Simulation summary

Task: estimate the r²SCAN+rVV10 result for B1 MgO with 4 substitutional Be on the Mg sublattice per 16-formula-unit supercell (one quasi-random supercell, (001)-oriented film, -1% epitaxial strain, P1 symmetry) (remark: not checked against measurements).
Answer: mean bond length of Be 1.592 Å, shortest bond of Be 1.544 Å, effective coordination number of Be 2.9, largest displacement of Be from its ideal site 0.93 Å, mean bond length of Mg 2.070 Å and shortest bond of Mg 1.957 Å